Formula  Case  Functional  Remark  Net Ir growth per cycle (300 °C) [atoms/nm²]
plasma-free ALD of iridium on (111)-oriented iridium using cyclopentadienyliridium dicarbonyl and then O2  doses: 10 Pa for 2 s then 100 Pa for 10 s, with 5 s purges  a mean-field microkinetic model on optB88-vdW//rev-vdW-DF2 (worse than guessing on published processes)  this model missed its lab check; the precursor already loosens a ligand as it lands; the model has no sink for the precursor's carbon, so any that stays limits growth; self-limited growth  4.8